First-principles data

With r2SCANh, we obtain for InBiO4 (Cmcm) an atomic volume of 15.1 Å³/atom.
Calculations on monoclinic Sr2GeO4 (P2_1/c) with rigid-ion Morse (force field) yield an atomic volume of 15.5 Å³/atom.